Simulation summary

DFT-LDA predicts that monoclinic Ra3Sr3S5O (space group Cm) (remark: doubtful: it includes the strain energy of another functional's geometry) has an energy of mixing from RaSrS2 and RaSrO2 in the R-3m structure of 58.69 meV/atom.